DFT results

Crystal  Method  Height of Pd above the clean surface's top atoms [Å]  Displacement of Pd from the lattice site [Å]  Distance from Pd to the nearest Ru [Å]  Bader charge of Pd [e]  Largest displacement of a host atom [Å]
Pd in place of one Ru atom 4.6 Å below the Ru(10-10) surface  rev-vdW-DF2  -4.59  0.00  2.67  -0.27  0.03